First-principles data

InAlP2 (P-4m2) at a substitutional Ge doping level of 1.4×10²¹/cm³ (12.5% of Al positions) (ordered alloy, periodic dopants in charge state q = 0, undoped lattice parameters from r2SCAN, w/o SOC) was studied in DFT (r2SCAN) (remark: not checked against measurements), where its calculated centroid of the majority-spin Ge s-derived in-gap level, measured from the valence band maximum equals 1.57 eV, its calculated bottom of the majority-spin Ge s level in the gap above the valence band edge equals 1.33 eV, its calculated upper edge of the majority-spin germanium s level in the band gap above the valence-band maximum equals 1.69 eV, its electron filling of the spin-majority Ge s-derived gap level equals 95 % and its Ge projection of the majority-spin Ge s-like in-gap band equals 28 %.